With SCAN, we obtain for β-Si3N4 [P63/m] (started as P63) (remark: doubtful: it includes the strain energy of another functional's geometry) a total energy with respect to the P31c structure of -3.22 meV atom⁻¹. Calculations on β-Sn<sub>3</sub>N<sub>4</sub> [P6<sub>3</sub>/m] with PBE+D3 (remark: doubtful: it includes the strain energy of another functional's geometry) yield a total energy with respect to the P31c structure of -5.78 meV atom⁻¹. With WC, we obtain for β-Ge<sub>3</sub>N<sub>4</sub> (relaxed from P63) (remark: doubtful: it includes the strain energy of another functional's geometry) a total energy with respect to the P31c structure of 1.65 meV atom⁻¹.